Formula	Space group	Case	Functional	Result	measured
monoclinic Cs4HgGa2SiTe8	Cc	-	DFT (r2SCAN)	net magnetic moment μ 0.00 Bohr magnetons per atom	-
trigonal NdYIn2O6	P31m	(10-10) surface plane	r2SCAN+rVV10	surface formation energy 1.33 J m⁻²	-
rhombohedral lead zirconate	R3c	-	DFT (r2SCAN)	electronic dielectric constant 5.50; frequency of the softest optical mode at the Brillouin-zone center 52 cm^-1; highest optical phonon frequency for q → 0 including the nonanalytic term 786 cm^-1	PbZrO3 (Pbam): electronic permittivity 4.8
monoclinic LiAgF4	C2/c	wavelength: 193	hybrid DFT (HSE06)	real part of the complex refractive index at 193 nm from HSE06 bands 1.03; optical birefringence at a wavelength of 193 nm based on the HSE06 electronic structure 0.331	-
monoclinic Cs2Co2PtTe6	P21/c	-	DFT (r2SCAN)	calculated minimum direct band gap 0.46 eV	-
hexagonal silver chloride	P63/mmc	-	DFT (r2SCAN)	bulk modulus K 52 GPa	AgCl (Fm-3m): bulk modulus 44.1 GPa (298 K, adiabatic)
NdTaO4	Cmc21	-	r2SCANh	mass density 8.09 g/cc; formation energy with respect to competing phases 43 meV atom⁻¹	-
monoclinic GaN3	C2/c	-	hybrid DFT (HSE06)	calculated minimum direct band gap 2.83 eV; calculated band gap with SOC 2.20 eV; mass density 2.67 g/cc; formation energy with respect to competing phases 880 meV atom⁻¹	-
orthorhombic HfGeS3	Pnma	-	DFT (r2SCAN)	average volume per atom 24.2 Å³/atom	-
orthorhombic Cu3In	Pmmn	-	r2SCAN+rVV10	net magnetic moment μ 0.00 Bohr magnetons per atom	-
Cs4HgCdSn2	Pmma	-	r2SCAN+rVV10	elastic shear modulus 5 GPa; E 13 GPa	-
SiTe2	Fdd2	temperature: 900, bands: hse06, carriers: electrons, doping: 19	strained cells' levels (r2SCAN, without spin-orbit coupling)	deformation potential constant E1 for electrons 0.5 eV	-